Computed values

Q: What does r2SCAN+rVV10 give for O2 precursor or reactant on an unpassivated β-Ga2O3(010) surface (adsorbed without dissociation, 0.73/nm²) (remark: the program warned about an electronic state; the gap nearly closes, so it's sensitive to the cell and method; the surface is metastable, as it has a lower form)?
A: The shortest bond from adsorbate O to surface Ga is 1.97 Å and the largest change in O-O bond length on adsorption is 0.113 Å.